Calculations on rhombohedral Bi2Hf3 [R-3m] with r2SCAN yield a wavenumber of the lowest-lying optical phonon at the Brillouin zone centre (negative if imaginary) of 54.81 cm-1. With HSE06, we obtain for trigonal In3Rh2 [P-3m1] (under an applied pressure of 16 GPa) a wavenumber of the lowest-lying optical phonon at the Brillouin zone centre (negative if imaginary) of 123.6 cm-1. Calculations on rhombohedral MnMgC2O6 [R-3] (-0.5% isotropic strain within the (10-10) plane) with r2SCAN yield a wavenumber of the lowest-lying optical phonon at the Brillouin zone centre (negative if imaginary) of 177.5 cm-1. With rVV10, we obtain for monoclinic Pb2TeSe4S2 [C2] a wavenumber of the lowest-lying optical phonon at the Brillouin zone centre (negative if imaginary) of 38.11 cm-1. Calculations on rhombohedral ordered Cd0.4Zn0.6S0.4Se0.6 [R3m] ((11-20) biaxial strain, ε_∥ = +2%, ε_⊥ = 0) with PBEsol yield a wavenumber of the lowest-lying optical phonon at the Brillouin zone centre (negative if imaginary) of 31.57 cm-1. With PET-OMAD-S (machine-learned potential), we obtain for cubic RhPt3 [Pm-3m] (under an applied pressure of 6 GPa) a wavenumber of the lowest-lying optical phonon at the Brillouin zone centre (negative if imaginary) of 141.2 cm-1. Calculations on BaCaIr2Ge6 [Amm2] (at 12 GPa) with PBEsol yield a wavenumber of the lowest-lying optical phonon at the Brillouin zone centre (negative if imaginary) of 78.33 cm-1. Calculations on CuGaSn [P4/nmm] with PBEsol yield a wavenumber of the lowest-lying optical phonon at the Brillouin zone centre (negative if imaginary) of 58.74 cm-1, a ρ_ab (phonon-limited, 300 K) of 8.965 micro-ohm cm, a phonon-induced electrical resistivity in the c direction at room temperature of 11.96 micro-ohm cm, a λ of 0.533 and an electron MFP at room temperature of 10.22 nm. Calculations on trigonal potassium bismuth sulfide [P-3m1] with PBEsol yield a wavenumber of the lowest-lying optical phonon at the Brillouin zone centre (negative if imaginary) of 61.29 cm-1, an average ε_∞ of 7.775, a mean long-wavelength refractive index of 2.788 and a birefringence Δn (n_e − n_o) of -0.844. Calculations on Zr2CrAu [Fm-3m] (on the lattice of Zr2MoAu) with r2SCAN yield a wavenumber of the lowest-lying optical phonon at the Brillouin zone centre (negative if imaginary) of 77.65 cm-1. With rVV10, we obtain for rhombohedral SnPb2Br6 [R-3m] (under an applied pressure of 4 GPa) a wavenumber of the lowest-lying optical phonon at the Brillouin zone centre (negative if imaginary) of 28.42 cm-1. Calculations on BaSO4 [I41/amd] with PBEsol yield a wavenumber of the lowest-lying optical phonon at the Brillouin zone centre (negative if imaginary) of 72.98 cm-1, an average ε_∞ of 2.749, a mean long-wavelength refractive index of 1.658 and a birefringence Δn (n_e − n_o) of 0.103. When BaSO4 (barite, Pnma) is measured, the refractive index is 1.636 (at 589 nm, single value). When BaSO4 (barytes, Pnma) is measured, the size of the birefringence is 0.012 (at 589 nm, gamma minus alpha). With PET-OMAD-S (machine-learned potential), we obtain for hexagonal Al3Cu2Sr [P6/mmm] a wavenumber of the lowest-lying optical phonon at the Brillouin zone centre (negative if imaginary) of 108.1 cm-1. Calculations on In3AlSe6 [R3] with SevenNet-0 (machine-learned potential) yield a wavenumber of the lowest-lying optical phonon at the Brillouin zone centre (negative if imaginary) of 15.70 cm-1. Calculations on rhombohedral IrKS2 [R3m] with PBEsol+SOC yield a wavenumber of the lowest-lying optical phonon at the Brillouin zone centre (negative if imaginary) of 104.5 cm-1. With LDA, we obtain for tetragonal ScSbSe [P4/nmm] a wavenumber of the lowest-lying optical phonon at the Brillouin zone centre (negative if imaginary) of 48.53 cm-1.